Simulation summary

gas-phase reaction AlH3(OH2) → AlH3 + H2O by a collision-limit estimate on CCSD(T)//PBE0-D3(BJ) (remark: not checked against measurements) -> log10 k∞ (s⁻¹), upper bound, 200 °C 7.7, log10 k∞ (s⁻¹), upper bound, 300 °C 9.1, log10 k∞ (s⁻¹), upper bound, 400 °C 10.1
the gas-phase dissociative ionization e⁻ + isoprene → CH3CCH2 + C2H3⁺ + 2 e⁻, parent molecule: 2-methyl-1,3-butadiene by r²SCAN-D4//ωB97X-D3(BJ) -> 0 K thermochemical threshold energy 13.20 eV